Calculated properties

crystal & symmetry & system & functional & remark & result & experiment \\
\hline
Sc$_2$AlN$_3$ & - & thin (100)-oriented layer, about 11 Å thick ({211} on the underlying cubic axes), with In for the outermost Sc & DFT (PBEsol) & - & ⟨d$_{NN}$⟩ 2.062 angstrom; thickness between the outermost atoms 9.690 angstrom; distance from a substituted site to the nearest host atom in the film 2.188 angstrom & - \\
MnGaGe & P4/nmm & - & DFT (PBEsol) & - & average DOS within approximately ±0.4 eV of the Fermi level 0.590 states/eV per atom; spin polarisation of the electronic states near the Fermi level -39.14 %; maximum atom-resolved spin moment 1.787 μ_B & ordered moment = 1.66 μB (Cu2Sb type, for Mn, M(I) site) \\
Ga4PAs2Sb & P3m1 & - & hybrid DFT (HSE06) & - & calculated E$_{gap}$ (HOMO-LUMO) 0.056 eV & - \\
CsLiSeO$_4$ & F$\bar{4}$3m & - & DFT (PBEsol) & doubtful & hole effective mass (harmonic mean over directions) 2.733 mₑ & - \\
Y$_3$AgCu$_2$ (110) surface & P4/mmm & 7.4 Å film & DFT (PBEsol) & - & surface energy per unit area 1.20 J/m² & - \\
Heusler TiPd$_2$Al (110) surface & - & 15.3 Å film & HISS & - & work function φ 4.27 eV & - \\
D024 TiPt3 & P63/mmc & Na substituting for Ti (site 2 of 2), 1 in 8 & DFT (r2SCAN) & - & lattice parameter along the a axis 5.553 angstrom; c-axis lattice parameter 9.039 angstrom; average bond length at the dopant site (12 nearest neighbors) 2.800 angstrom; relative change in volume per atom 0.080 % & - \\
K$_2$CdCl$_4$ (100) surface & C2/m & 5.7 Å film & DFT (r2SCAN) & - & surface energy per unit area 0.25 J/m² & - \\
Hf$_3$Se$_4$ & C2/m & - & DFT (PBEsol) & - & average DOS within approximately ±0.2 eV of the Fermi level 0.486 states/eV per atom; G$_{VRH}$ 43.42 GPa; Young's modulus E in the Hill approximation 112.0 GPa; Poisson's ratio (Voigt–Reuss–Hill average) 0.289; isotropic aggregate V$_P$ 3.921 km s⁻¹; aggregate shear-wave velocity V$_S$ 2.134 km s⁻¹ & - \\
Ti$_3$WRu$_4$ (11$\bar{2}$0) surface & R$\bar{3}$m & 4.3 Å film & DFT (PBEsol) & - & surface energy per unit area 2.47 J/m² & - \\
Y$_2$RuCo & - & thin (110)-oriented layer, about 7 Å thick, with Pt for the outermost Co & hybrid DFT (HSE06) & doubtful & work function φ 3.58 eV & - \\
VNi2Al & P4/mmm & (110) surface, 3.7 Å film & DFT (r2SCAN) & doubtful: it includes the strain energy of another functional's geometry & surface energy per unit area 2.14 J/m² & - \\
ReOF$_2$ & C2/m & isolated sheet, 1 layer & r2SCAN+rVV10 & doubtful & work function φ 7.16 eV & - \\
La3Ir4P4 & Immm & neutral La interstitial, 33-atom cell & DFT (r2SCAN) & - & average DOS within approximately ±0.4 eV of the Fermi level 0.428 states/eV per atom & - \\
BaCaAg$_2$Zn$_2$ & C2/m & $\mathrm{Sr_{Ca}}$, 1 in 4 & DFT (PBEsol) & doubtful: it relaxed to a cell whose proportions differ from the given one's by over 8% & average DOS within approximately ±0.4 eV of the Fermi level 0.627 states/eV per atom & - \\
BaCuAs & P6$_3$/mmc & $\mathrm{As_{Cu}}^{0}$, 24-atom cell & HSE12s & - & average DOS within approximately ±0.4 eV of the Fermi level 0.108 states/eV per atom & - \\